Calculated properties

DFT-r2SCAN predicts that an O atom (bonded to 1 Ga and 3 Zn; 3.59 Å from the defect) at an O vacancy holding two H (charge +2; as one H on metal and a hydroxyl; the missing O was bonded to 2 In, 1 Ga and 1 Zn; nearest metals Ga at 1.7 Å, Zn at 2.2 Å, In at 2.3 Å, In at 2.3 Å and In at 3.7 Å) in amorphous InGaZnO<sub>4</sub> quenched at 270 K/ps (remark: such values missed their lab check; a learned potential made the glass) has a NQCC C_Q for ¹⁷O of -4.21 MHz and an asymmetry η<sub>Q</sub> of the quadrupole coupling tensor of 0.37.